Simulation summary

| Compound | Symmetry | System | Functional | Remark | Result | expt. |
|---|---|---|---|---|---|---|
| ordered Cd₀.₈Zn₀.₂S₀.₈Se₀.₂ | No. 160 | - | r2SCAN meta-GGA | - | directional harmonic mean hole mass ⟨1/m_h*⟩⁻¹ 0.351 mₑ | - |
| MgSc2HfO6 | R3 | - | DFT (PBEsol) | - | min. optical phonon freq. at Γ (imag. as negative) 174.3 cm⁻¹; average ε_∞ 4.404; zero-frequency electronic refractive index (directional average) 2.099; n_e − n_o -0.069 | - |
| zinc-blende indium phosphide | - | strained +6.75% in shear between [001] and [110] | DFT (PBEsol) | - | effective mass of electrons 0.04 mₑ | unstrained InP (F-43m): electron mass 0.08 m_e (300 K) |
| CoFe₂Mn₃ | No. 6 | - | PET-OMat-S (machine-learned potential) | - | min. optical phonon freq. at Γ (imag. as negative) 60.03 cm⁻¹ | - |
| Ni₂VSi₃ | No. 160 | - | BEEF-vdW | doubtful: it includes the strain energy of another functional's geometry | ΔH_f -0.28 eV atom⁻¹ | - |
| strontium nitride hydride | No. 227 | - | vdW-DF-cx | - | directional harmonic mean hole mass ⟨1/m_h*⟩⁻¹ 4.342 mₑ | - |
| NiZrAs | No. 63 | biaxially strained by -0.8% in the (001) plane | rev-vdW-DF2 | - | volume 16.8 A^3/atom | - |
| MnMo₃V₄ | No. 123 | - | r2SCAN meta-GGA | - | mass per unit volume 8.268 g/cm^3; average nearest-neighbor distance 2.599 angstrom; a-axis length 3.012 angstrom; unit-cell parameter c 12.10 angstrom; Mn-site bond length averaged over the 8 nearest neighbours 2.549 angstrom | - |